Computed values

Within DFT-PBE, the (010) surface of Ba2LaTaO6 (C2/m) (12.1 Å film) is found to have an ionization energy of 4.56 eV.
Experimentally, AgCl (Fm-3m) has an ionisation energy of 7.55 eV (UPS). the rock-salt AgCl (001) surface (Fm-3m) (thickness t = 21.8 Å) was studied in PW91, where its ionization energy equals 5.51 eV.
the B₂Te₅ (100) surface (I4/m) (thickness t = 11.5 Å) was studied in DFT-HSE06, where its ionization energy equals 5.55 eV.
When MgO (Fm-3m) is measured, the ionisation energy is 6.7 eV (MIES). Within DFT-HSE06, the (0001) surface of h-MgO (P63/mmc) (8.5 Å film) is found to have an ionization energy of 6.68 eV.
A nanosheet of GeP (C2/m) (2L) was studied in HSE06@PBE, where its ionization energy equals 5.12 eV.
the Pb₅Se₄Te (100) surface (C2/m) (thickness t = 12.6 Å) was studied in DFT-r2SCAN, where its ionization energy equals 4.70 eV.
the Mg₃Cd₂O₅ (010) surface (Immm) (thickness t = 4.4 Å) was studied in r²SCAN+D3(BJ)-ATM, where its ionization energy equals 5.21 eV.
the Zn₅S₂Se₂Te (100) surface (Imm2) (thickness t = 8.0 Å) was studied in HSE03, where its ionization energy equals 5.63 eV.
the zinc-blende CuCl (110) surface (F-43m) (thickness t = 9.4 Å) was studied in DFT-PBEsol, where its ionization energy equals 5.28 eV.
A slab model of the (110) surface of InP (~8 Å thick) was studied in DFT-PBE, where its ionization energy equals 5.24 eV.
Within revPBE, the WTiO₄ (100) surface (Imm2) (thickness t = 6.0 Å) is found to have an ionization energy of 3.67 eV.
Within DFT-PBEsol, the InGaAlAs₃ (11-20) surface (P3m1) (thickness t = 4.1 Å) is found to have an ionization energy of 5.35 eV.
Within DFT-PBEsol, the (010) surface of Zn5S3SeTe (Imm2) (5.9 Å film) is found to have an ionization energy of 5.11 eV.
Within DFT-HSE06, the CsRbSnF₆ (11-20) surface (P3m1) (thickness t = 6.2 Å) is found to have an ionization energy of 9.49 eV.
Within DFT-r2SCAN, the Na₃Bi (110) surface (Fm-3m) (thickness t = 16.1 Å) is found to have an ionization energy of 3.37 eV.
the beta-SiC (110) surface (hydrogen-terminated film, 7.7 Å thick) was studied in DFT-PBE, where its ionization energy equals 5.11 eV.
Within HSE06@PBE, the baddeleyite-type TaNO (010) surface (thickness t = 5.0 Å) is found to have an ionization energy of 4.01 eV.
A sheet of MgP2SnS6 was studied in DFT-r2SCAN, where its ionization energy equals 5.88 eV.
the YScInN₃ (110) surface (I4mm) (thickness t = 7.0 Å) was studied in DFT-r2SCAN, where its ionization energy equals 3.78 eV.
Within DFT-PBEsol, a sheet of Ge2SSe is found to have an ionization energy of 4.44 eV.
A nanosheet of GeSb₂SeTe₃ (R3m) (1 ML) was studied in rev-vdW-DF2 (remark: doubtful), where its ionization energy equals 5.96 eV.
the Ga₂S₂Se (100) surface (Imm2) (thickness t = 7.5 Å) was studied in DFT-PBE, where its ionization energy equals 6.16 eV.
Within HSE03, the Tl₃Br₂I (11-20) surface (P-6m2) (thickness t = 9.1 Å) is found to have an ionization energy of 5.45 eV.
Within DFT-HSE06, a nanosheet of Zr₂TiSnN₄Cl₄ (Fmm2) (2L) (remark: doubtful) is found to have an ionization energy of 7.31 eV.